Computed values

## SiH2Cl2 adsorbed at the bare (100) facet of TiN, coverage 0.86 per nm², reacted: split into SiH2Cl (on Ti) and Cl (on Ti), 1 Si-Cl bond opened
r2SCAN+rVV10 results
remark: this method missed its lab check; other products may be lower
reactive adsorption energy from the gas (negative if exothermic): -1.94 eV

## atomic hydrogen adsorbed on iridium (111) with CO preadsorbed at 5.8 per nm², 1.03 nm² surface supercell
optB88-vdW//rev-vdW-DF2 results
remark: the same calculation in rev-vdW-DF2 missed its lab check on clean surfaces
formation energy (against H2(g)): -0.38 eV
change in adsorption energy from the clean surface (positive if weaker): 0.09 eV

## surface decomposition of CH3NH* to CH2NH* + H* on the Si termination of tetragonal-phase WSi2(112)
optB88-vdW//rev-vdW-DF2 results
remark: the same calculation in rev-vdW-DF2 missed its lab check
activation barrier from the adsorbed reactant: 1.25 eV

## surface reaction NH3(ads) + F(ads) → NH2(ads) + HF(ads) on Mo(111)
optB88-vdW//rev-vdW-DF2 results
remark: the same calculation in rev-vdW-DF2 missed its lab check; a lower minimum lies just before the saddle
activation barrier from the separately adsorbed reactants: 0.98 eV